Simulation summary

## SrRh6B4 (0001) in P6/mmm
r²SCAN results
remark: on (0001), next to Rh
r²SCAN barrier height Eb for dissociative chemisorption of gaseous CH4: 0.169 eV
r²SCAN barrier height ΔE‡ for dissociating adsorbed CH4: 0.64 eV
DFT-r2SCAN transition-state energy for bond cleavage in CH4: 0.17 eV
r2SCAN final-state (FS) energy of CH4 split into neighbouring adsorbates: -0.20 eV

## LaY (0001) in R3m
r²SCAN results
remark: on the second side of (0001), next to La
r²SCAN barrier height Eb for dissociative chemisorption of gaseous CH4: 0.815 eV
r2SCAN final-state (FS) energy of CH4 split into neighbouring adsorbates: -0.81 eV
DFT-r2SCAN transition-state energy for bond cleavage in CH4: 0.81 eV

## MnFe2Ga3 (131) in Cmmm
r²SCAN results
remark: on (131), C next to Mn, H to Fe and Mn
r²SCAN barrier height Eb for dissociative chemisorption of gaseous CH4: 1.26 eV
DFT-r2SCAN transition-state energy for bond cleavage in CH4: 1.26 eV

## HfGaGe in Cmcm, (131) surface
r²SCAN results
remark: on (131), C next to Hf, H to Ga and Hf
r²SCAN barrier height Eb for dissociative chemisorption of gaseous CH4: 0.692 eV
r²SCAN barrier height ΔE‡ for dissociating adsorbed CH4: 0.91 eV
DFT-r2SCAN transition-state energy for bond cleavage in CH4: 0.69 eV
r2SCAN final-state (FS) energy of CH4 split into neighbouring adsorbates: 0.34 eV

## ScGe (010) in Cmcm
r²SCAN results
remark: on (010), next to Sc
r²SCAN barrier height Eb for dissociative chemisorption of gaseous CH4: 1.152 eV
r²SCAN barrier height ΔE‡ for dissociating adsorbed CH4: 1.32 eV
DFT-r2SCAN transition-state energy for bond cleavage in CH4: 1.15 eV
r2SCAN final-state (FS) energy of CH4 split into neighbouring adsorbates: 0.67 eV

## NaCl-type HfC (100)
r²SCAN results
remark: on (100), C next to Hf, H to C and Hf
r²SCAN barrier height Eb for dissociative chemisorption of gaseous CH4: 1.129 eV

## MgCdTe2 (100) in P-4m2
r²SCAN results
remark: on (100), C next to Mg, H to Te
r²SCAN barrier height Eb for dissociative chemisorption of gaseous CH4: 1.686 eV
r²SCAN barrier height ΔE‡ for dissociating adsorbed CH4: 1.92 eV
DFT-r2SCAN transition-state energy for bond cleavage in CH4: 1.69 eV
r2SCAN final-state (FS) energy of CH4 split into neighbouring adsorbates: 1.42 eV

## YMgAu (11-20) in P-62m
r²SCAN results
remark: on the Y2Mg side of (11−20), C next to Y, H to Au and Y
r²SCAN barrier height Eb for dissociative chemisorption of gaseous CH4: 0.80 eV
r²SCAN barrier height ΔE‡ for dissociating adsorbed CH4: 0.93 eV
DFT-r2SCAN transition-state energy for bond cleavage in CH4: 0.80 eV

## LiPrP (0001) in P63/mmc
r²SCAN results
remark: on the Pr side of (0001), next to Pr
r²SCAN barrier height Eb for dissociative chemisorption of gaseous CH4: 0.57 eV
r²SCAN barrier height ΔE‡ for dissociating adsorbed CH4: 0.71 eV
DFT-r2SCAN transition-state energy for bond cleavage in CH4: 0.57 eV

## La3PdCu3 (010) in Cmcm
r²SCAN results
remark: on (010), C next to La, H to Cu and La
r²SCAN barrier height Eb for dissociative chemisorption of gaseous CH4: 0.643 eV
r²SCAN barrier height ΔE‡ for dissociating adsorbed CH4: 0.78 eV
DFT-r2SCAN transition-state energy for bond cleavage in CH4: 0.64 eV
r2SCAN final-state (FS) energy of CH4 split into neighbouring adsorbates: -0.33 eV

## B2 CoAl in Pm-3m, (110) surface
r²SCAN results
remark: on (110), next to Co
r²SCAN barrier height Eb for dissociative chemisorption of gaseous CH4: 0.816 eV
DFT-r2SCAN transition-state energy for bond cleavage in CH4: 0.82 eV